Experiment gives SiC (phase not stated) a band gap of 3.23 eV (one of several polytypes). HSE12 gives carborundum (SiC) [No. 187] a calculated E_g of 2.88 eV.

GLLB-SC gives ordered AlP0.5As0.5 [No. 156] (ε_biax = +1.2% in the (0001) plane) a calculated E_g of 2.95 eV.

DD-PBE0 predicts that CaZn5S4Se2 [No. 156] has a calculated E_g of 2.70 eV.

HSE06 gives ordered Rb0.5K0.5Ba0.5Sr0.5Cl3 [No. 146] a calculated E_g of 6.55 eV.

SOGGA11 gives TiAuInGa [No. 47] a calculated E_g of 0.00 eV.

HISS predicts that NaIn3P2Te2 [No. 115] ((001) biaxial strain, ε_∥ = -3%, ε_⊥ = 0) has a calculated E_g of 1.65 eV.

HSE06 predicts that RbAsS2 [No. 9] has a calculated E_g of 2.81 eV.

Experimentally, unstrained SnO2 (P42/mnm) has a band gap of 3.6 eV (bulk). QSGW predicts that rutile tin(IV) oxide [No. 136] (under uniaxial strain of +1.2% in the [001] direction) has a calculated E_g of 3.81 eV.